Calculations on Na2PdH4 [I4/mmm] with DFT-PBE yield a bulk modulus of 22 GPa.